Calculated properties

* surface-bound atomic hydrogen on rhodium (110), H coverage 1.6 atoms/nm², lowest-energy site: rev-vdW-DF2 height of H above the clean surface's top atoms 1.10 Å, distance from H to the nearest Rh 1.75 Å, Bader charge of H -0.15 e
* saddle point for H migration into the Al-terminated (100) surface of RuAl, H coverage 9.8 nm⁻² (7 per cell), least strongly bound atom between its lowest-energy surface and subsurface (depth ≤ 2.15 Å) sites, others stay on the surface: rev-vdW-DF2 height of H above the clean surface's top atoms -0.79 Å, distance from H to the nearest Ru 1.65 Å, distance from H to the nearest Al 1.78 Å, distance from H to the nearest other H of the layer 2.17 Å, Bader charge of H -0.47 e